According to scalar-relativistic MP2, the isolated neutral Mg–In diatomic system (lowest electronic state found, relative to the separate atoms) (remark: not checked against measurements) has a V(r = 1.8 Å) of 5.406 eV, a V(r = 2 Å) of 2.727 eV, a V(r = 2.2 Å) of 1.138 eV, a V(r = 2.4 Å) of 0.304 eV, a V(r = 2.6 Å) of -0.094 eV and a V(r = 2.8 Å) of -0.245 eV. According to transition-state theory on r²SCAN-D4//PBE0-D3(BJ), the gas-phase reaction AlEt3 + HF → AlEt2F + C2H6 (remark: not checked against measurements; the reactants first form a complex; the barrier from the reactants' complex may be much higher) has a lg(k′/s⁻¹) at 300 °C and 100 Pa coreactant partial pressure, pseudo-first-order of 6.5 and a lg(k′/s⁻¹) at 400 °C and 100 Pa coreactant partial pressure, pseudo-first-order of 6.0. At the ωB97X-D3(BJ) level, gaseous RuOF2 (name: difluorooxoruthenium) shows a harmonic vibrational frequency of mode 1 of 6 (ascending order) of 155 cm-1, a harmonic vibrational frequency of mode 2 of 6 (ascending order) of 193 cm-1, a harmonic vibrational frequency of mode 3 of 6 (ascending order) of 204 cm-1, a harmonic vibrational frequency of mode 4 of 6 (ascending order) of 638 cm-1, a harmonic vibrational frequency of mode 5 of 6 (ascending order) of 672 cm-1 and a harmonic vibrational frequency of mode 6 of 6 (ascending order) of 1106 cm-1. According to PBEsol, the antipolar Pbca phase of Hf0.5Zr0.5O2 with 6.25% of the cations replaced by Gd, another 6.25% by Ga and 3.12% of the O atoms removed for charge compensation (stress-free, one quasi-random Hf14Zr14Gd2Ga2O62 cell) (remark: not checked against measurements) has an energy difference from the polar Pca2_1 phase, E − E(Pca2_1) of 1.6 meV per formula unit. At the r²SCAN+rVV10 level, bis(ethylbenzene)molybdenum adsorbed on a full inhibitor layer of bis(dimethylamino)dimethylsilane (bound by SiMe2(NMe2)2 + H* → SiC4H12N* + C2H7N; 1.8 per nm²) on a-Al2O3 slab with 7.2 surface OH per nm² (1.11 nm² cell) (remark: crowded by its periodic images; one patch of a glass that a learned potential made; the slab has a lower form) shows a shortest hydrogen–oxygen distance, from the molecule to the surface of 2.43 Å, a Mo height of the precursor above the pristine layer's top heavy atom of 2.7 Å and a q_Bader of the adsorbed molecule of 0.00 e. At the RPBE//rev-vdW-DF2 level, the C2H6 adsorbate on the mixed molybdenum/nitrogen termination of beta-Mo2N(001) (remark: the same calculation in rev-vdW-DF2 missed its lab check) shows an adsorption energy E_ads (negative = bound) of 0.25 eV and a formation energy ΔEf with respect to gaseous CH4 and H2 of 1.07 eV. According to HISS, the O-site N dopant in amorphous InGaZnO (In/Ga/Zn = 2/1/3) (at an O site originally bonded to Zn at 1.94 Å, Zn at 1.97 Å, In at 2.12 Å, In at 2.27 Å) (remark: a learned potential made the glass; not checked against measurements, and a related check on crystals missed; a single hole may be bound too weakly; one site in one model) has a (+1/0) donor level below the conduction band of 1.25 eV, a (0/-1) acceptor level below the conduction band of 1.12 eV, a (+1/0) donor level above the valence band of 1.90 eV and a (0/-1) acceptor level above the valence band of 2.03 eV. At the r2SCAN level, a substitutional Nb impurity at the C site (NbC) in 4H-SiC (4H polytype, quasi-cubic (k) C site, charge +1, Nb relaxed off the site) shows an off-centre shift of niobium relative to the lattice site of 0.97 Å. According to harmonic transition-state theory on r²SCAN+rVV10//rev-vdW-DF2, the reaction Al(acac)(CH3)* → Al(acac)* + CH3* on Co(0001) (acac: acetylacetonate) (remark: the same calculation in rev-vdW-DF2 missed its lab check on barriers) has a decadic logarithm of the forward rate coefficient in s⁻¹ at 200 °C of 1.8, a decadic logarithm of the forward rate coefficient in s⁻¹ at 300 °C of 3.7, a decadic logarithm of the forward rate coefficient in s⁻¹ at 400 °C of 5.0 and a 300 °C reverse rate constant per site at unit coverages, log10(k/s⁻¹) of 1.5. According to r²SCAN on HSE06 geometries, C on Si's site next to interstitial O in alpha-quartz SiO2 [P3221] (charge +1, spin 1/2, about C1 symmetry, nucleus: Si with 4 O at 1.61 Å, 3.2 Å from the atom with the most spin) has an integrated spin magnetization in the atom's Voronoi volume of 0.000 electrons. According to LAK on r²SCAN geometries, an In atom (with a share of the trapped electrons; neighbours O at 2.14, 2.19, 2.26 and 2.43 Å; nearest metal Ga at 2.67 Å; 2.54 Å from the defect) at interstitial H (charge -1; as a hydroxyl; nearest metals Ga at 2.4 Å, In at 2.5 Å, Zn at 2.6 Å, In at 2.6 Å and Ga at 3.5 Å) in amorphous InGaZnO4 quenched at 3 K/ps (remark: such values missed their lab check, which had only other elements; a learned potential made the glass; metals trap two of the electrons, and in HSE06 such forms are almost never as stable as charge +1; includes a lasting rearrangement of the glass) has a ¹¹⁵In quadrupolar coupling constant C_Q of -361 MHz and an EFG tensor asymmetry of 0.51. According to CCSD(T)//PBE0-D3(BJ), the gas-phase reaction MoCl5(NMe3) → MoCl5 + NMe3 has a bond strength as the dissociation enthalpy at T = 298 K of 96.0 kJ/mol. According to RPBE + dilute-defect thermodynamics, an Al-site vacancy (VAl) in Al6Re [Cmcm] (site of multiplicity 8 and symmetry ..m) (remark: the same calculation in r2SCAN missed its lab check on diffusion in compounds) has an apparent defect formation energy at 300 °C, stoichiometric composition of 2.06 eV, an Arrhenius formation energy at 300 °C in Al-rich material (0.2 at.% excess Al) of 2.23 eV and an Arrhenius formation energy at 300 °C in Re-rich material (0.2 at.% excess Re) of 1.80 eV. According to r²SCAN+rVV10, one H2O molecule in organosilicate glass (SiCOH) with one methyl group to three Si (modelled as Si30C10O55H30) (at one cell's lowest site, centred 2.68 Å from the nearest atom of the undisturbed glass, closest contact H to O 2.14 Å) (remark: not checked against measurements; the glass is a bond-switching model) has an E_sol (vs. free gas, < 0 if bound) of -0.50 eV and a ZPE term in the dissolution energy of 0.07 eV. At the r²SCAN with HSE06 band edges level, a substitutional Se impurity at the O site (SeO) in monoclinic ZrO2 [P2_1/c] (on the 4e site with 3 Zr + 1 O neighbours at a mean 2.21 Å) (remark: a charge may not be stable; the host's gap may be too narrow; the carriers probably lie mostly on the host's atoms) shows a (0/-2) transition level above the valence band of 5.17 eV and a (0/-2) transition level below the conduction band of 0.04 eV. At the PBEsol level, Cl on O's site in a stack of monoclinic HfO2(010) between W(110) electrodes with 5.6 more O per nm² (2.1 Å from the electrode's outer plane at interface 1, at a site bonded to 2 Hf + 2 W, 9.4×10¹³ per cm²) (remark: one site in one model; the defect moves or rebonds away from this site; includes another atom's leaving its site; includes a wider rearrangement of the stack; not checked against measurements) shows a ΔEf at the gate-electrode Fermi level, Cl2 and O2 molecules as references of 3.56 eV.